Calculated properties

rhombohedral AgAu3In4O8 (space group #166) was studied in OFR2 (remark: doubtful: it includes the strain energy of another functional's geometry), where its enthalpy of mixing ΔH_mix from the R-3m end members AgInO2 and AuInO2 equals -9.789 meV/atom.